DFT (r2SCAN) gives Ag2BiCuAl4O12 (space group #71) an average volume per atom of 9.7 Å^3/atom.
r2SCAN+rVV10 gives Ga2Al4As6H (space group P1) an average volume per atom of 21.9 Å^3/atom.
hybrid DFT (HSE06) predicts that thallium metaphosphate (space group #114) has an average volume per atom of 17.2 Å^3/atom.
hybrid DFT (HSE06) gives thulium hafnate (space group #40) (remark: 4f levels left out) a calculated minimum direct band gap of 5.40 eV.